DFT results

[DFT-LDA] polar orthorhombic HfO₂ (space group 29) with cation-site Ba at 6.25% and compensating O vacancies on 3.12% of the O sublattice, ε_biax = -2%, (111) film, one Hf₃₀Ba₂O₆₂ SQS, monodomain, axes: 1 long, 3 along P (P = 0 in fluorite) (remark: not checked against measurements): d33,f (clamped film, out-of-plane) = -5.77 pm/V
[GGA-PBEsol] polar orthorhombic ZrO₂ (space group 29) with cation-site Ga at 12.5% and compensating O vacancies on 3.12% of the O sublattice, ε_biax = 0%, (111) film, one Zr₂₈Ga₄O₆₂ SQS, monodomain, axes: 1 long, 3 along P (P = 0 in fluorite) (remark: not checked against measurements; the polar phase is strongly distorted): d33,f (clamped film, out-of-plane) = -2.28 pm/V
[HSE] polar orthorhombic Hf₀.₅Zr₀.₅O₂ whose cation sites are 6.25% Gd and 3.12% Ti, with 1.56% of the O sites vacant to compensate, at zero stress, single quasirandom Zr₁₅Hf₁₄Gd₂TiO₆₃ supercell without domain walls, tensor axes: 1 long axis, 3 along P (P = 0 in fluorite) (remark: not checked against measurements; functionals disagree widely): effective piezoelectric coefficient d33,f of a clamped film along c = -6.08 pm/V